formula & space group & system & method & remark & result \\
\hline
Zr3SiO & Cmcm & - & rSCAN & - & density of states within about 0.2 eV of the Fermi level 0.326 states/eV per atom \\
TiAl3-type InPd3 & I4/mmm, No. 139 & uniaxially strained by +2.25% along [110] & MVS & - & density of states within about 0.2 eV of the Fermi level 0.341 states/eV per atom; mean Fermi velocity 7.633 10⁵ m/s \\
tantalum molybdenum arsenide TaMoAs2 & Imm2, No. 44 & under biaxial strain of +1% in the (100) plane & SCAN+rVV10 & - & density of states within about 0.2 eV of the Fermi level 0.340 states/eV per atom; mean Fermi velocity 4.991 10⁵ m/s; energy relative to the unstrained cell 3.314 meV/atom; mean in-plane stress, positive in tension 3.238 GPa \\
hexagonal TiB2 & - & - & optB86b-vdW & - & density of states within about 0.2 eV of the Fermi level 0.136 states/eV per atom \\
RhAg4 intermetallic & I4/m, No. 87 & uniaxial [001] strain of +2.4%, laterally clamped & MS0 & - & density of states within about 0.2 eV of the Fermi level 0.501 states/eV per atom; energy relative to the unstrained cell 4.590 meV/atom; uniaxial stress, positive in tension 3.788 GPa \\
PdSbAs & Pmn2_1, No. 31 & - & HSE12 & - & density of states within about 0.2 eV of the Fermi level 0.273 states/eV per atom \\
LaMgPd2Zn intermetallic & I-4m2, No. 119 & - & HSE & - & density of states within about 0.2 eV of the Fermi level 0.395 states/eV per atom \\
YCu4Zn2 & I4/mmm & - & HSE03 & - & density of states within about 0.2 eV of the Fermi level 0.384 states/eV per atom \\
BaAuInGa2 intermetallic & Imm2, No. 44 & - & WC & - & density of states within about 0.2 eV of the Fermi level 0.405 states/eV per atom \\
Sr2AgMg intermetallic & P4/mmm, No. 123 & using the Sr2AgZn cell parameters & SG4 & - & density of states within about 0.2 eV of the Fermi level 0.906 states/eV per atom \\
barium strontium ruthenium oxide Ba2SrRuO6 & I4/m, No. 87 & -1.5% biaxial strain in (001), no Poisson relaxation & r²SCAN & not the ground state & density of states within about 0.2 eV of the Fermi level 0.426 states/eV per atom; spin polarisation near the Fermi level 99.99 %; largest spin moment on one atom 1.181 μB; energy relative to the unstrained cell 5.378 meV/atom; mean in-plane stress, positive in tension -3.997 GPa \\
Ta2WMoP4 & P-6m2 & - & GGA-PBEsol & - & density of states within about 0.2 eV of the Fermi level 0.437 states/eV per atom; shear modulus (Hill average) 138.1 GPa; Young's modulus (Hill average) 345.1 GPa; elastic constant C11 334.4 GPa; elastic constant C12 131.4 GPa; elastic constant C13 179.1 GPa \\
cesium potassium ruthenium hydride Cs2KRuH6 & Fm-3m, No. 225 & - & r2SCAN+SOC & - & density of states within about 0.2 eV of the Fermi level 0.731 states/eV per atom; largest spin moment on one atom 0.948 μB; largest orbital moment on one atom, in size 0.336 μB \\
Hf2AgNi3Al2 intermetallic & P-4m2, No. 115 & - & HISS+SOC & - & density of states within about 0.2 eV of the Fermi level 0.439 states/eV per atom \\
Ge2Si & P-62m, No. 189 & - & GGA-PBEsol & - & density of states within about 0.2 eV of the Fermi level 0.462 states/eV per atom \\
hafnium tantalum niobium carbide HfTa2NbC4 & Pmmm, No. 47 & using the VTa2NbC4 cell parameters & SG4 & - & density of states within about 0.2 eV of the Fermi level 0.291 states/eV per atom \\